Computed values

With DFT-PBEsol, we obtain for K₃AlP₂ (potassium aluminum phosphide) (space group Ibam) (+2.4% biaxial strain in (001), no Poisson relaxation) (remark: without LO-TO splitting) an ω_max(Γ) of 362 cm-1. With DFT-r2SCAN, we obtain for HfSnGe₂O₈ (space group Cmm2) (remark: without LO-TO splitting) an ω_max(Γ) of 826 cm-1. With DFT-PBEsol, we obtain for MgPb₂SnS₄ (magnesium lead tin sulfide) (space group P2/m) (uniaxially strained by -1.2% along [100]) (remark: without LO-TO splitting) an ω_max(Γ) of 243 cm-1. With DFT (LDA), we obtain for CaZn₂GeSi (space group I4̄m2) (remark: without LO-TO splitting) an ω_max(Γ) of 258 cm-1. Calculations on Cu4Zn2SiGeS8 (space group Pm) with DFT-PBEsol (remark: without LO-TO splitting) yield an ω_max(Γ) of 497 cm-1. With DFT-PBEsol, we obtain for half-Heusler yttrium platinum antimonide (remark: without LO-TO splitting) an ω_max(Γ) of 186 cm-1. Calculations on Sr₂Mn₂OTe₂F₂ (space group I4/mmm) (uniaxially strained by -0.5% along [110]) with DFT-PBEsol (remark: without LO-TO splitting) yield an ω_max(Γ) of 339 cm-1. Calculations on GaAsO₄ (gallium orthoarsenate) (space group F4̄3m) with PET-OMAD-S (machine-learned potential) (remark: without LO-TO splitting) yield an ω_max(Γ) of 1058 cm-1. With DFT-PBEsol, we obtain for CoSb2-type iridium pernitride (uniaxially strained by +1.2% along [010]) (remark: without LO-TO splitting) an ω_max(Γ) of 877 cm-1. Calculations on In₃AlN₂As₂ (space group C2) with DFT-PBEsol (remark: without LO-TO splitting) yield an ω_max(Γ) of 647 cm-1. With DFT (LDA), we obtain for the Ca-Sc-Cu-Pb compound CaScCu₂Pb₂ (space group P3̄m1) ((0001) biaxial strain, ε = +1.5%) (remark: without LO-TO splitting) an ω_max(Γ) of 231 cm-1. Calculations on La₃RuSb (lanthanum ruthenium antimonide) (space group Pm3̄m) with MACE-MPA-0 (machine-learned potential) (remark: without LO-TO splitting) yield an ω_max(Γ) of 112 cm-1. Calculations on K₂SrI₄ (potassium strontium iodide) (space group C2/m) with DFT-PBEsol (remark: without LO-TO splitting) yield an ω_max(Γ) of 136 cm-1. Calculations on ZrSnO₄ (zirconium tin oxide) (space group Cmmm) (at p = 4 GPa) with PET-OMAD-S (machine-learned potential) (remark: without LO-TO splitting) yield an ω_max(Γ) of 759 cm-1. With DFT-r2SCAN, we obtain for In2Ga2P3As (space group P-4m2) (remark: without LO-TO splitting) an ω_max(Γ) of 354 cm-1. With PET-MAD-S 1.6 (machine-learned potential), we obtain for Fr₃Cs₃H₂Cl₄ (space group C2/m) (remark: without LO-TO splitting) an ω_max(Γ) of 529 cm-1.